1. hexagonal zinc telluride [P63mc, #186], (11-20)-oriented surface, 4.4 Å film: MACE-MPA-0 (machine-learned potential) surface formation energy 0.15 J/m² [lab value: ZnTe (F-43m): surface energy 0.56 J/m² ((110) face, fracture energy, fracture experiments)]
2. CrB [Cmcm], (001) surface, 10.1 Å film: DFT-LDA (remark: doubtful: it includes the strain energy of another functional's geometry) surface formation energy 4.58 J/m²
3. Ag2As2Ba [I4/mmm, #139], (100)-oriented surface, 4.5 Å film: GGA-PBE (remark: doubtful: it includes the strain energy of another functional's geometry) surface formation energy 0.74 J/m²
4. copper gallium sulfide [P3m1, #156], (11-20)-oriented surface, 7.6 Å film: GGA-PBE surface formation energy 0.21 J/m²
5. α-molybdenum disilicide, (001)-oriented surface, 3.9 Å film: GGA-PBE surface formation energy 2.28 J/m²
6. B2 ScRh [Pm-3m], (110) surface, 11.3 Å film: GGA-PBEsol surface formation energy 1.79 J/m²
7. ordered CdS0.4Se0.4Te0.2 [Imm2, #44], (100)-oriented surface, 4.3 Å film: rev-vdW-DF2 (remark: doubtful: it includes the strain energy of another functional's geometry) surface formation energy 0.36 J/m²
8. potassium hexachloromolybdate(IV) [Fm-3m, #225], (111)-oriented surface, 5.6 Å film: GGA-PBEsol surface formation energy 0.07 J/m²
9. magnesium metasilicate [C2/m, #12], (100)-oriented surface, 20.8 Å film: rigid-ion Morse (force field) surface formation energy 1.23 J/m²
10. IrO4W [Cmmm, #65], (010)-oriented surface, 6.7 Å film: GGA-PBE (remark: doubtful: it includes the strain energy of another functional's geometry) surface formation energy 0.99 J/m²
11. AlFe [Pm-3m, #221], (110)-oriented surface, 6.0 Å film: DFT-LDA (remark: doubtful: it includes the strain energy of another functional's geometry) surface formation energy 2.62 J/m²
12. Ga3P2Sb [P3m1, #156], (11-20)-oriented surface, 4.0 Å film: PET-MAD-S 1.6 (machine-learned potential) surface formation energy 0.53 J/m²
13. NbMoSi4 [Cmmm], (100) surface, 9.2 Å film: GGA-PBEsol (remark: doubtful: it includes the strain energy of another functional's geometry) surface formation energy 2.31 J/m²
14. titanium monoselenide [Pnma, #62], (001)-oriented surface, 15.7 Å film: GGA-PBE surface formation energy 1.06 J/m²
15. C5HfNb2Ta2 [Imm2, #44], (010)-oriented surface, 9.0 Å film: PET-OMAD-S (machine-learned potential) surface formation energy 1.62 J/m²
16. S2TiV [Pmc21, #26], (010)-oriented surface, 5.8 Å film: DFT-LDA (remark: doubtful: it includes the strain energy of another functional's geometry) surface formation energy 2.18 J/m²